We ran DFT-PBEsol on tetragonal MnSb2Sr (P4/nmm) (-0.75% isotropic strain within the (001) plane) and found that its volume is 26.2 Å³ per atom. When LaYO2Te (I4mm) (-1.6% biaxial strain in the (001) plane) is calculated with BLYP, the mh* (harmonic average over directions) is 0.492 m_0. When orthorhombic B2Ni3Pd (Fmm2) (under uniaxial strain of -1% in the [100] direction) is calculated with DFT-PBEsol, the volume is 9.3 Å³ per atom. When hexagonal P4ScZr (P6/mmm) is calculated with DFT-HSE06, the E_f is -0.42 eV per atom.